Simulation summary

[r²SCAN+rVV10] C12H15F3N4O2Sn (space group P-1, No. 2): dNN(C–H) = 1.08 Å, dNN(C–O) = 1.22 Å, dNN(C–N) = 1.34 Å, dNN(Sn–F) = 1.94 Å
[DFT-r2SCAN] TaWB2 (space group Pmc21): interband contribution to ε2 at 0.5 eV = 81, interband contribution to ε2 at 0.75 eV = 68, interband contribution to ε2 at 1 eV = 37, interband contribution to ε2 at 1.25 eV = 26, interband contribution to ε2 at 1.5 eV = 23, interband contribution to ε2 at 2 eV = 15
[r²SCAN shifted to the HSE06 gap] Cs3Rb2OsO6 (space group C2/m, No. 12): n(0) = 2.25, ε_inf = 5.07, real refractive index (589 nm) = 1.86, long-wavelength refractive-index anisotropy = 0.190, Δn(589 nm) = 0.366, direct absorption onset at α = 1 μm⁻¹ = 1.38 eV
[DFT-r2SCAN] Ti3PdO (space group Pm-3m, No. 221): ρ = 6.49 g/cm3
[DFT-r2SCAN] YFeB4 (space group Pbam, No. 55): magnetization M = 0.0 μB/atom
[r²SCAN shifted to the HSE06 gap] Sr2Pt3O8 (space group R-3m): computed E_onset − Eg = 0.69 eV, direct absorption onset at α = 10 μm⁻¹ = 3.92 eV, coefficient of direct absorption for 589 nm light = 0.00 per μm, η_max of an ideal 0.5 μm thick solar cell (direct transitions only) = 5.7 %
[r²SCAN+U] CoO(SO4) (space group C2/c, No. 15): largest magnetic moment from the spin density integrated over an atomic sphere = 2.26 Bohr magnetons, min E(other magnetic orders) − min E(altermagnetic orders) = -2.7 meV per magnetic atom
[r²SCAN+rVV10] LiMnUSe4 (space group Imma): g(EF) = 0.29 per eV per atom